Q: What does HSE12s give for AlOCl (space group #29)?
A: The theoretical bandgap is 5.83 eV.

Q: What does r²SCAN give for CsYMnBr6 (11-20) (space group #149) (slab thickness = 10.5 Å)?
A: The theoretical bandgap is 3.22 eV.

Task: estimate the HSEsol result for PtPd5Cu6 (010) (space group #65) (slab thickness = 18.9 Å).
Answer: theoretical bandgap 0.00 eV

Q: What does HSE06 give for the (100) surface of KIO2F2 (space group Pca21) (12.4 Å film)?
A: The theoretical bandgap is 5.81 eV.

Task: estimate the PBEsol+SOC result for W6Fe7 (space group #166) (remark: doubtful).
Answer: theoretical bandgap 0.00 eV

Task: estimate the AM05 result for Hf3TiPd2 (space group #99).
Answer: theoretical bandgap 0.00 eV

Q: What does LDA give for Ti2Nb2CN3 (space group #123)?
A: The theoretical bandgap is 0.00 eV.

Task: estimate the PBEsol+DMFT result for an atomically thin sheet of CaMnCl6 (space group #5) (2-layer slab).
Answer: theoretical bandgap 1.44 eV

Q: What does LDA give for CaMgSb (100) (space group #139) (slab thickness = 4.4 Å)?
A: The theoretical bandgap is 0.15 eV.

Q: What does HSE06 give for a (100)-oriented surface of weissbergite (TlSbS2) (slab thickness = 8.6 Å)?
A: The theoretical bandgap is 1.90 eV.
Experimentally, bulk TlSbS2 (P-1) has a band gap of 1.67 eV (direct).

Task: estimate the HSE12s result for Cu2HgGeS3Se (space group #8).
Answer: theoretical bandgap 1.16 eV

Task: estimate the HSE06 result for a film with its surfaces parallel to the (11-20) planes of SrCaRhGa (≈11-Å-thick layer with the outermost Ga substituted by Al, indices in the ordered crystal's lattice basis).
Answer: theoretical bandgap 0.00 eV

Task: estimate the HSE06 result for TeSe2O6 (space group P21/c).
Answer: theoretical bandgap 2.79 eV

Q: What does HSE06 give for LaTeSe2O (space group P4/nmm)?
A: The theoretical bandgap is 0.00 eV.

Q: What does r2SCAN+D3(BJ) give for AlB2-type YB2 (10-11) (space group #191) (slab thickness = 15.9 Å)?
A: The theoretical bandgap is 0.00 eV.
When bulk YB2 (P6/mmm) is measured, the band gap is 0 eV (metallic, no gap).

Task: estimate the r2SCAN+rVV10 result for Nb5CrMn4 (101) (space group #123) (slab thickness = 11.9 Å).
Answer: theoretical bandgap 0.00 eV

Q: What does PBEsol give for CoCuSnBi (space group P3m1)?
A: The theoretical bandgap is 0.00 eV.

Task: estimate the HSE06 result for HfTi2Fe3IrRh2Ga3 (space group #8).
Answer: theoretical bandgap 0.92 eV

Task: estimate the PBEsol result for CdHg2Zn2S5 (11-20) (space group #160) (slab thickness = 8.0 Å).
Answer: theoretical bandgap 1.40 eV

Task: estimate the PBEsol result for the (100) surface of CaHfS3 (space group Pnma) (10.4 Å film).
Answer: theoretical bandgap 1.70 eV

Task: estimate the HSE06 result for In3Ga2PAs4 (space group #8).
Answer: theoretical bandgap 0.79 eV

Q: What does HSE06 give for Ru2CuAl3 (110) (space group #123) (slab thickness = 8.6 Å)?
A: The theoretical bandgap is 0.00 eV.

Task: estimate the HISS result for Fe2CoNi (11-20) (space group #160) (slab thickness = 6.2 Å).
Answer: theoretical bandgap 0.00 eV

Task: estimate the LDA result for Sn2Ge2SeTe3 (space group Cm).
Answer: theoretical bandgap 0.24 eV